Simulation summary

r²SCAN run on Ag₁₂SnZn₃ (space group P4/mmm, #123), neutral Zn on the Ag site (Zn_Ag) (site 5 of 5), 32-atom cell, from the pure elements finished: E_f = 0.03 eV
optB88-vdW run on CaIn2O4 (space group Cmcm), neutral O vacancy (next to 2 Ca and 3 In), 28-atom cell, from the pure elements (remark: doubtful: it includes the strain energy of another functional's geometry) finished: E_f = 4.62 eV
mBEEF run on ordered MgPbS₁.₅Se₀.₅ (space group Pm, #6), neutral interstitial Cu atom (Cuᵢ), 32-atom cell, from the pure elements (remark: doubtful: it includes the strain energy of another functional's geometry) finished: E_f = 1.99 eV
GAM run on Ir (space group C2/m, #12), neutral monovacancy (V_Ir) (site 1 of 2), 27-atom cell, from the pure elements (remark: doubtful: it includes the strain energy of another functional's geometry) finished: E_f = 2.53 eV
HSE run on AuMg₂Pd₉ (space group P4/mmm, #123), neutral Mg on the Pd site (Mg_Pd) (site 1 of 4), 24-atom cell, from the pure elements (remark: doubtful: it includes the strain energy of another functional's geometry) finished: E_f = -1.99 eV
r²SCAN run on AgAu₉In₂ (space group P4/mmm, #123), neutral native In interstitial (Inᵢ), 24-atom cell, from the pure elements finished: E_f = 3.39 eV
MACE-MPA-0 (machine-learned potential) run on MgIr4NiGa2 (space group P4/mmm), neutral Ga vacancy (site 2 of 2), 32-atom cell, from the pure elements finished: E_f = 3.51 eV
r²SCAN run on AlIrMo₅Ru (space group Pmm2, #25), neutral Mo vacancy (V_Mo) (site 1 of 3), 32-atom cell, from the pure elements finished: E_f = 2.92 eV
r²SCAN run on Ta2PtAl3 (space group R-3m), neutral Ta vacancy, 24-atom cell, from the pure elements finished: E_f = 3.59 eV
GGA-PBEsol run on Al₃Cu₂Rh (space group P3̄m1, #164), neutral Al vacancy (V_Al) (8-fold site), 36-atom cell, from the pure elements (remark: doubtful) finished: E_f = 1.74 eV
DFT-LDA run on Fe2Si3 (space group P-3m1), neutral Si-on-Fe antisite, 30-atom cell, Si-rich (remark: doubtful: it includes the strain energy of another functional's geometry) finished: E_f = 0.28 eV
HSE run on Ag₅Cu₆NiSn₄ (space group Pm, #6), neutral Sn vacancy (V_Sn) (next to 8 Ag and 4 Cu), 32-atom cell, from the pure elements (remark: doubtful: it includes the strain energy of another functional's geometry) finished: E_f = 0.68 eV
HSE run on CoGe₄Pd (space group R3̄m, #166), neutral interstitial H atom (Hᵢ), 24-atom cell, from the pure elements (remark: doubtful: it includes the strain energy of another functional's geometry) finished: E_f = 0.91 eV
GGA-PBEsol run on BO₃Tl₃ (space group P6₃/m, #176), neutral O vacancy (V_O), 28-atom cell, from the pure elements finished: E_f = 4.71 eV
PET-OMat-S (machine-learned potential) run on Cs₂H₆LiMn (space group P3̄, #147), neutral native Mn interstitial (Mnᵢ), 30-atom cell, from the pure elements finished: E_f = 2.09 eV
r²SCAN run on Al₂Cu₃Y (space group Cmcm, #63), neutral Y on the Al site (Y_Al), 24-atom cell, from the pure elements finished: E_f = 2.41 eV